{"formula": "rhombohedral RuSc4", "sg": "#166", "xc": "SevenNet-0 (machine-learned potential)", "elastic stiffness c44 [GPa]": 8.70, "ν (Hill average)": 0.409, "v_L (polycrystal) [km s⁻¹]": 4.446, "transverse wave speed c_T in a polycrystalline solid [km s⁻¹]": 1.742, "Debye characteristic temperature from elastic data [K]": 212.7}
{"formula": "rhombohedral HfGa2BaO6", "sg": "#148", "xc": "MACE-MPA-0+D3(BJ) (machine-learned potential)", "elastic stiffness c44 [GPa]": 21.95, "ν (Hill average)": 0.321, "v_L (polycrystal) [km s⁻¹]": 5.012, "transverse wave speed c_T in a polycrystalline solid [km s⁻¹]": 2.571, "Debye characteristic temperature from elastic data [K]": 345.5}
{"formula": "tetragonal Pd8Ta", "sg": "#139", "xc": "PET-OMat-S (machine-learned potential)", "elastic stiffness c44 [GPa]": 89.72, "ν (Hill average)": 0.338, "v_L (polycrystal) [km s⁻¹]": 4.566, "transverse wave speed c_T in a polycrystalline solid [km s⁻¹]": 2.257, "Debye characteristic temperature from elastic data [K]": 303.2}
{"formula": "tetragonal Al4Ru5Nb", "sg": "#123", "xc": "PET-OMat-S (machine-learned potential)", "elastic stiffness c44 [GPa]": 100.8, "ν (Hill average)": 0.286, "v_L (polycrystal) [km s⁻¹]": 6.339, "transverse wave speed c_T in a polycrystalline solid [km s⁻¹]": 3.470, "Debye characteristic temperature from elastic data [K]": 476.4}
{"formula": "tetragonal CuAg7", "sg": "#139", "xc": "GFN1-xTB (tight binding)", "elastic stiffness c44 [GPa]": 28.96, "ν (Hill average)": 0.405, "v_L (polycrystal) [km s⁻¹]": 3.878, "transverse wave speed c_T in a polycrystalline solid [km s⁻¹]": 1.553, "Debye characteristic temperature from elastic data [K]": 198.7}
{"formula": "hexagonal AlGaRh2Ti2", "sg": "#187", "xc": "MACE-MPA-0 (machine-learned potential)", "elastic stiffness c44 [GPa]": 16.05, "ν (Hill average)": 0.387, "v_L (polycrystal) [km s⁻¹]": 5.394, "transverse wave speed c_T in a polycrystalline solid [km s⁻¹]": 2.317, "Debye characteristic temperature from elastic data [K]": 316.7}
{"formula": "FeCu3", "sg": "I4/mmm", "case": "on the lattice of FeIr3", "xc": "SevenNet-l3i5 (machine-learned potential)", "elastic stiffness c44 [GPa]": 47.35, "ν (Hill average)": 0.355, "v_L (polycrystal) [km s⁻¹]": 4.424, "transverse wave speed c_T in a polycrystalline solid [km s⁻¹]": 2.099, "Debye characteristic temperature from elastic data [K]": 293.6}
{"formula": "trigonal NiSr3As2O9", "sg": "#164", "xc": "MACE-MPA-0 (machine-learned potential)", "elastic stiffness c44 [GPa]": 77.17, "ν (Hill average)": 0.236, "v_L (polycrystal) [km s⁻¹]": 6.615, "transverse wave speed c_T in a polycrystalline solid [km s⁻¹]": 3.886, "Debye characteristic temperature from elastic data [K]": 562.2}
{"formula": "Ti2Ta2N3", "sg": "I4/mmm", "xc": "PET-OMat-S (machine-learned potential)", "elastic stiffness c44 [GPa]": 140.1, "ν (Hill average)": 0.261, "v_L (polycrystal) [km s⁻¹]": 6.835, "transverse wave speed c_T in a polycrystalline solid [km s⁻¹]": 3.890, "Debye characteristic temperature from elastic data [K]": 572.5}
{"formula": "WMo2Ni", "sg": "P4/mmm", "xc": "EAM (force field)", "elastic stiffness c44 [GPa]": 71.00, "ν (Hill average)": 0.384, "v_L (polycrystal) [km s⁻¹]": 3.741, "transverse wave speed c_T in a polycrystalline solid [km s⁻¹]": 1.621, "Debye characteristic temperature from elastic data [K]": 218.3}
{"formula": "rhombohedral TlLuSe2", "sg": "#166", "xc": "PET-OMat-S (machine-learned potential)", "elastic stiffness c44 [GPa]": 24.24, "ν (Hill average)": 0.258, "v_L (polycrystal) [km s⁻¹]": 3.045, "transverse wave speed c_T in a polycrystalline solid [km s⁻¹]": 1.738, "Debye characteristic temperature from elastic data [K]": 188.3}
{"formula": "rhombohedral CrMn2GeS6", "sg": "#146", "xc": "MACE-MPA-0 (machine-learned potential)", "elastic stiffness c44 [GPa]": 35.98, "ν (Hill average)": 0.268, "v_L (polycrystal) [km s⁻¹]": 5.171, "transverse wave speed c_T in a polycrystalline solid [km s⁻¹]": 2.913, "Debye characteristic temperature from elastic data [K]": 368.2}
{"formula": "rock-salt niobium monocarbide", "xc": "r²SCAN", "elastic stiffness c44 [GPa]": 176.4, "ν (Hill average)": 0.225, "v_L (polycrystal) [km s⁻¹]": 8.758, "transverse wave speed c_T in a polycrystalline solid [km s⁻¹]": 5.219, "Debye characteristic temperature from elastic data [K]": 767.6, "experimental value": "C44 150 GPa (rock salt, single crystal), Poisson's ratio 0.21 (fcc), Debye temperature 761 K (calorimetric, per gram-atom basis, average or preferred value, low-temperature heat capacity)"}
{"formula": "Sr2CuNiO3Se", "sg": "P4/nmm", "xc": "MACE-MPA-0 (machine-learned potential)", "elastic stiffness c44 [GPa]": 22.12, "ν (Hill average)": 0.286, "v_L (polycrystal) [km s⁻¹]": 4.423, "transverse wave speed c_T in a polycrystalline solid [km s⁻¹]": 2.421, "Debye characteristic temperature from elastic data [K]": 316.4}
{"formula": "trigonal AlRhCo", "sg": "#156", "xc": "PET-OMat-S (machine-learned potential)", "elastic stiffness c44 [GPa]": 80.75, "ν (Hill average)": 0.280, "v_L (polycrystal) [km s⁻¹]": 5.925, "transverse wave speed c_T in a polycrystalline solid [km s⁻¹]": 3.276, "Debye characteristic temperature from elastic data [K]": 457.5}
{"formula": "trigonal Pd2TeSe6", "sg": "#162", "xc": "GGA-PBEsol", "elastic stiffness c44 [GPa]": 33.36, "ν (Hill average)": 0.338, "v_L (polycrystal) [km s⁻¹]": 3.912, "transverse wave speed c_T in a polycrystalline solid [km s⁻¹]": 1.936, "Debye characteristic temperature from elastic data [K]": 235.1}
{"formula": "trigonal Co7Ir5", "sg": "#156", "xc": "MACE-MPA-0 (machine-learned potential)", "remark": "not the ground state", "elastic stiffness c44 [GPa]": 103.8, "ν (Hill average)": 0.289, "v_L (polycrystal) [km s⁻¹]": 5.508, "transverse wave speed c_T in a polycrystalline solid [km s⁻¹]": 3.001, "Debye characteristic temperature from elastic data [K]": 427.2}
{"formula": "trigonal ZnCd3SSe3", "sg": "#156", "xc": "Stillinger-Weber (force field)", "elastic stiffness c44 [GPa]": 31.01, "ν (Hill average)": 0.268, "v_L (polycrystal) [km s⁻¹]": 4.416, "transverse wave speed c_T in a polycrystalline solid [km s⁻¹]": 2.485, "Debye characteristic temperature from elastic data [K]": 279.6}
{"formula": "rhombohedral Zn6HgTe7", "sg": "#160", "xc": "MACE-MPA-0 (machine-learned potential)", "elastic stiffness c44 [GPa]": 16.63, "ν (Hill average)": 0.310, "v_L (polycrystal) [km s⁻¹]": 3.474, "transverse wave speed c_T in a polycrystalline solid [km s⁻¹]": 1.822, "Debye characteristic temperature from elastic data [K]": 193.5}
{"formula": "tetragonal Ga2Cu2Dy", "sg": "#139", "xc": "PET-OMat-S (machine-learned potential)", "elastic stiffness c44 [GPa]": 26.75, "ν (Hill average)": 0.367, "v_L (polycrystal) [km s⁻¹]": 3.920, "transverse wave speed c_T in a polycrystalline solid [km s⁻¹]": 1.795, "Debye characteristic temperature from elastic data [K]": 233.0}
{"formula": "Hf5Mo2", "sg": "I4/mmm", "xc": "SevenNet-l3i5 (machine-learned potential)", "elastic stiffness c44 [GPa]": 21.13, "ν (Hill average)": 0.411, "v_L (polycrystal) [km s⁻¹]": 3.526, "transverse wave speed c_T in a polycrystalline solid [km s⁻¹]": 1.369, "Debye characteristic temperature from elastic data [K]": 168.1}
{"formula": "tetragonal HfGeSe4", "sg": "#88", "xc": "SevenNet-l3i5 (machine-learned potential)", "elastic stiffness c44 [GPa]": 22.13, "ν (Hill average)": 0.359, "v_L (polycrystal) [km s⁻¹]": 3.892, "transverse wave speed c_T in a polycrystalline solid [km s⁻¹]": 1.824, "Debye characteristic temperature from elastic data [K]": 213.1}
{"formula": "tetragonal AlTaTi2", "sg": "#123", "xc": "PET-OMat-S (machine-learned potential)", "elastic stiffness c44 [GPa]": 90.13, "ν (Hill average)": 0.352}
{"formula": "rhombohedral Re3V4", "sg": "#166", "xc": "MACE-MPA-0 (machine-learned potential)", "elastic stiffness c44 [GPa]": 147.2, "ν (Hill average)": 0.326, "v_L (polycrystal) [km s⁻¹]": 6.304, "transverse wave speed c_T in a polycrystalline solid [km s⁻¹]": 3.200, "Debye characteristic temperature from elastic data [K]": 441.6}